Calculated properties

LDA predicts that wurtzite Al0.75Sc0.25N with Ti on 12.5% of the cation sites and compensating vacancies on 4.17% of the cation sites (stress-free, one quasi-random Al28Sc12Ti6N48 cell, lowest unconstrained path found for polarization reversal in 48 formula units) (remark: not checked against measurements; the saddle is unconfirmed) has a barrier height for polarization switching of 1.6 meV per formula unit. r2SCAN+rVV10 predicts that gallium-doped wurtzite Al0.75Sc0.25N (16.7% of cation sites) ((0001) film at +3% biaxial strain, one quasi-random Al28Sc12Ga8N48 cell, uniform polarization reversal through the layered hexagonal structure) (remark: not checked against measurements) has a barrier height for polarization switching of 152.5 meV per formula unit and an energy difference between the reversed and initial states at fixed dopant positions of 4.3 meV per formula unit. HSE06 on r2SCAN+rVV10 geometries predicts that cation-codoped polar orthorhombic HfO2 containing Al (6.25% of cation sites) and Ta (6.25% of cation sites) (stress-free, one quasi-random Hf28Al2Ta2O64 cell, uniform polarization reversal through the tetragonal structure) (remark: not checked against measurements; the tetragonal structure is distorted) has a barrier height for polarization switching of 43.2 meV per formula unit. r2SCAN+rVV10 predicts that erbium-doped wurtzite AlN (33.3% of cation sites) (stress-free, one quasi-random Al32Er16N48 cell, uniform polarization reversal through the layered hexagonal structure) (remark: not checked against measurements) has a barrier height for polarization switching of 202.2 meV per formula unit, an energy difference between the reversed and initial states at fixed dopant positions of 1.9 meV per formula unit and a switched charge density along c divided by two (Ps) of 107.5 μC/cm2. r2SCAN gives wurtzite GaN with Hf on 18.8% of the cation sites and compensating vacancies on 6.25% of the cation sites (stress-free, one quasi-random Ga36Hf9N48 cell, uniform polarization reversal through the layered hexagonal structure) (remark: not checked against measurements) a barrier height for polarization switching of 245.4 meV per formula unit, an energy difference between the reversed and initial states at fixed dopant positions of -3.9 meV per formula unit and a switched charge density along c divided by two (Ps) of 109.8 μC/cm2. HSE06 on r2SCAN+rVV10 geometries gives the polar Pca2₁ phase of HfO2 with 3.12 cat.% Mg and compensating vacancies on 1.56% of O sites ((111) film at +1% biaxial strain, one quasi-random Hf31MgO63 cell, uniform polarization reversal with oxygen crossing the cation planes, through Pbcm) (remark: not checked against measurements) a barrier height for polarization switching of 190.7 meV per formula unit. PBEsol gives the polar Pca2₁ phase of Hf0.5Zr0.5O2 with 6.25 cat.% Ga and compensating vacancies on 1.56% of O sites ((111) film at 0% biaxial strain, one quasi-random Hf15Zr15Ga2O63 cell, uniform polarization reversal with the polar and spacer layers swapping roles) (remark: not checked against measurements) a barrier height for polarization switching of 42.5 meV per formula unit, an energy difference between the reversed and initial states at fixed dopant positions of 20.5 meV per formula unit and a switched charge density along c divided by two (Ps) of 45.9 μC/cm2. r2SCAN+rVV10 predicts that the polar Pca2₁ phase of ZrO2 with 6.25 cat.% Gd and compensating vacancies on 1.56% of O sites ((111) film at -2% biaxial strain, one quasi-random Zr30Gd2O63 cell, uniform polarization reversal through the tetragonal structure) (remark: not checked against measurements; the polar phase is strongly distorted) has a barrier height for polarization switching of 31.9 meV per formula unit, an energy difference between the reversed and initial states at fixed dopant positions of 23.9 meV per formula unit, a switched charge density along c divided by two (Ps) of 42.4 μC/cm2 and a Ps (⊥ film plane) of 25.2 μC/cm2. LDA gives polar orthorhombic (Pca21) HfO2 with Sc on 12.5% of the cation sites and Nb on 12.5% of the cation sites (stress-free, one quasi-random Hf24Sc4Nb4O64 cell, lowest unconstrained path found for polarization reversal in 32 formula units) (remark: not checked against measurements) a barrier height for polarization switching of 51.4 meV per formula unit. r2SCAN predicts that polar orthorhombic (Pca21) ZrO2 with Y on 6.25% of the cation sites and Ta on 6.25% of the cation sites ((001) film at +2% biaxial strain, one quasi-random Zr28Y2Ta2O64 cell, uniform polarization reversal with the polar and spacer layers swapping roles) (remark: not checked against measurements) has a barrier height for polarization switching of 5.5 meV per formula unit, an energy difference between the reversed and initial states at fixed dopant positions of -2.0 meV per formula unit and a switched charge density along c divided by two (Ps) of 41.1 μC/cm2. HSE06 on r2SCAN+rVV10 geometries predicts that polar orthorhombic (Pca21) Hf0.5Zr0.5O2 with Ca on 3.12% of the cation sites and compensating vacancies on 1.56% of the O sites ((001) film at -3% biaxial strain, one quasi-random Zr16Hf15CaO63 cell, uniform polarization reversal through the tetragonal structure) (remark: not checked against measurements) has a barrier height for polarization switching of 48.4 meV per formula unit. PBEsol predicts that polar orthorhombic (Pca21) ZrO2 with Al on 6.25% of the cation sites and compensating vacancies on 1.56% of the O sites ((001) film at +1% biaxial strain, one quasi-random Zr30Al2O63 cell, uniform polarization reversal with oxygen crossing the cation planes, through Pbcm) (remark: not checked against measurements) has a barrier height for polarization switching of 140.8 meV per formula unit, an energy difference between the reversed and initial states at fixed dopant positions of 12.9 meV per formula unit and a switched charge density along c divided by two (Ps) of 73.4 μC/cm2. PBEsol gives yttrium-doped wurtzite AlN (16.7% of cation sites) ((0001) film at +1% biaxial strain, one quasi-random Al40Y8N48 cell, lowest unconstrained path found for polarization reversal in 48 formula units) (remark: not checked against measurements) a barrier height for polarization switching of 60.4 meV per formula unit. r2SCAN+rVV10 gives indium-doped wurtzite GaN (50% of cation sites) (stress-free, one quasi-random Ga24In24N48 cell, uniform polarization reversal through the layered hexagonal structure) (remark: not checked against measurements) a barrier height for polarization switching of 372.0 meV per formula unit, an energy difference between the reversed and initial states at fixed dopant positions of 0.8 meV per formula unit and a switched charge density along c divided by two (Ps) of 118.9 μC/cm2. LDA predicts that orthorhombic Pca2_1 HfO2 with Gd and Ge on 12.5% and 6.25% of the cation sites and compensating V_O on 3.12% of the O sites (stress-free, one quasi-random Hf26Gd4Ge2O62 cell, uniform polarization reversal with oxygen crossing the cation planes, through Pbcm) (remark: not checked against measurements; includes an atom's hop to another site) has a barrier height for polarization switching of 168.9 meV per formula unit, an energy difference between the reversed and initial states at fixed dopant positions of 11.5 meV per formula unit and a switched charge density along c divided by two (Ps) of 75.3 μC/cm2. LDA predicts that the polar o-phase of Hf0.5Zr0.5O2 (Pca2₁) ((111) film at 0% biaxial strain, one quasi-random Hf16Zr16O64 cell, uniform polarization reversal through the tetragonal structure) (remark: not checked against measurements) has a barrier height for polarization switching of 57.6 meV per formula unit and a switched charge density along c divided by two (Ps) of 56.6 μC/cm2. PBEsol gives wurtzite AlN with In on 8.33% of the cation sites ((0001) film at +1% biaxial strain, one quasi-random Al44In4N48 cell, lowest unconstrained path found for polarization reversal in 48 formula units) (remark: not checked against measurements) a barrier height for polarization switching of 87.1 meV per formula unit. LDA predicts that ZrO2:Sn (polar orthorhombic, Pca2_1) with Sn on 3.12% of cation sites and 3.12% of O sites vacant, the vacancies uncompensated (stress-free, one quasi-random Zr31SnO62 cell, uniform polarization reversal with the polar and spacer layers swapping roles) (remark: not checked against measurements) has a barrier height for polarization switching of 28.0 meV per formula unit, an energy difference between the reversed and initial states at fixed dopant positions of -0.1 meV per formula unit and a switched charge density along c divided by two (Ps) of 54.5 μC/cm2. r2SCAN predicts that Y-doped ferroelectric orthorhombic ZrO2 (Pca2_1, 12.5% of cation sites) with charge-compensating vacancies on 3.12% of the O sites and the dopants successively filling adjacent cation planes perpendicular to the a axis (stress-free, Zr28Y4O62 cell, uniform polarization reversal through the tetragonal structure) (remark: not checked against measurements; the polar phase is strongly distorted; includes an atom's hop to another site) has a barrier height for polarization switching of 16.6 meV per formula unit and an energy difference between the reversed and initial states at fixed dopant positions of 0.0 meV per formula unit. PBEsol gives magnesium-doped wurtzite ZnO (50% of cation sites) ((0001) film at +3% biaxial strain, one quasi-random Zn24Mg24O48 cell, uniform polarization reversal through the layered hexagonal structure) (remark: not checked against measurements) a barrier height for polarization switching of 33.6 meV per formula unit and an energy difference between the reversed and initial states at fixed dopant positions of 0.1 meV per formula unit. PBEsol predicts that polar orthorhombic (Pca21) ZrO2 with Ce on 12.5% of the cation sites, with the dopants clustered on neighbouring sites (stress-free, Zr28Ce4O64 cell, uniform polarization reversal with the polar and spacer layers swapping roles) (remark: not checked against measurements) has a barrier height for polarization switching of 19.7 meV per formula unit, an energy difference between the reversed and initial states at fixed dopant positions of 6.8 meV per formula unit and a switched charge density along c divided by two (Ps) of 45.8 μC/cm2. r2SCAN+rVV10 gives scandium-doped wurtzite GaN (33.3% of cation sites) ((0001) film at -2% biaxial strain, one quasi-random Ga32Sc16N48 cell, lowest unconstrained path found for polarization reversal in 48 formula units) (remark: not checked against measurements) a barrier height for polarization switching of 93.1 meV per formula unit. r2SCAN predicts that indium-doped wurtzite Al0.67Sc0.33N (8.33% of cation sites) (stress-free, one quasi-random Al28Sc16In4N48 cell, uniform polarization reversal through the layered hexagonal structure) (remark: not checked against measurements) has a barrier height for polarization switching of 112.1 meV per formula unit, an energy difference between the reversed and initial states at fixed dopant positions of 3.7 meV per formula unit and a switched charge density along c divided by two (Ps) of 110.9 μC/cm2. r2SCAN+rVV10 predicts that polar orthorhombic (Pca21) ZrO2 with Ce on 18.8% of the cation sites (stress-free, one quasi-random Zr26Ce6O64 cell, uniform polarization reversal through the tetragonal structure) (remark: not checked against measurements) has a barrier height for polarization switching of 9.5 meV per formula unit, an energy difference between the reversed and initial states at fixed dopant positions of 1.2 meV per formula unit and a switched charge density along c divided by two (Ps) of 42.4 μC/cm2. LDA predicts that cation-codoped polar orthorhombic ZrO2 containing Gd (12.5% of cation sites) and Nb (12.5% of cation sites) (stress-free, one quasi-random Zr24Gd4Nb4O64 cell, lowest unconstrained path found for polarization reversal in 32 formula units) (remark: not checked against measurements; the saddle is unconfirmed) has a barrier height for polarization switching of 11.9 meV per formula unit. r2SCAN gives Ge-alloyed polar Pca2₁ ZrO2 with Ge on 6.25% of cation sites ((001) film at +1% biaxial strain, one quasi-random Zr30Ge2O64 cell, lowest unconstrained path found for polarization reversal in 32 formula units) (remark: not checked against measurements) a barrier height for polarization switching of 2.7 meV per formula unit. r2SCAN+rVV10 predicts that polar orthorhombic (Pca21) HfO2 with Ba on 3.12% of the cation sites and compensating vacancies on 1.56% of the O sites ((111) film at +1% biaxial strain, one quasi-random Hf31BaO63 cell, uniform polarization reversal with the polar and spacer layers swapping roles) (remark: not checked against measurements) has a barrier height for polarization switching of 83.2 meV per formula unit, an energy difference between the reversed and initial states at fixed dopant positions of 24.9 meV per formula unit, a switched charge density along c divided by two (Ps) of 47.7 μC/cm2 and a Ps (⊥ film plane) of 27.4 μC/cm2. r2SCAN predicts that wurtzite AlN with La on 8.33% of the cation sites (stress-free, one quasi-random Al44La4N48 cell, uniform polarization reversal through the layered hexagonal structure) (remark: not checked against measurements) has a barrier height for polarization switching of 282.6 meV per formula unit, an energy difference between the reversed and initial states at fixed dopant positions of 1.0 meV per formula unit and a switched charge density along c divided by two (Ps) of 127.0 μC/cm2. HSE06 on r2SCAN+rVV10 geometries gives Hf0.5Zr0.5O2:Ge (polar orthorhombic, Pca2_1) with Ge on 3.12% of cation sites and 1.56% of O sites vacant, the vacancies uncompensated (stress-free, one quasi-random Zr16Hf15GeO63 cell, uniform polarization reversal through the tetragonal structure) (remark: not checked against measurements) a barrier height for polarization switching of 44.3 meV per formula unit. LDA predicts that polar orthorhombic (Pca21) HfO2 with Ca on 3.12% of the cation sites and compensating vacancies on 1.56% of the O sites ((111) film at -1% biaxial strain, one quasi-random Hf31CaO63 cell, lowest unconstrained path found for polarization reversal in 32 formula units) (remark: not checked against measurements) has a barrier height for polarization switching of 40.2 meV per formula unit. r2SCAN+rVV10 gives the polar Pca2₁ phase of HfO2 with 6.25 cat.% Co and compensating vacancies on 3.12% of O sites (stress-free, one quasi-random Hf30Co2O62 cell, lowest unconstrained path found for polarization reversal in 32 formula units) (remark: not checked against measurements) a barrier height for polarization switching of 32.7 meV per formula unit. HSE06 on r2SCAN+rVV10 geometries gives orthorhombic Pca2_1 Hf0.5Zr0.5O2 with Gd and Ge on 6.25% and 3.12% of the cation sites and compensating V_O on 1.56% of the O sites (stress-free, one quasi-random Zr15Hf14Gd2GeO63 cell, lowest unconstrained path found for polarization reversal in 32 formula units) (remark: not checked against measurements) a barrier height for polarization switching of 27.8 meV per formula unit.